Formula & Space group & System & Method & Result \\
\hline
Pb3Sn & P-4m2 & (001) surface & r2SCAN+rVV10 & surface energy 0.40 J/m2 \\
CrTa₂B₂ & #127 & (310) face, no spin & r2SCAN & work function 4.45 eV \\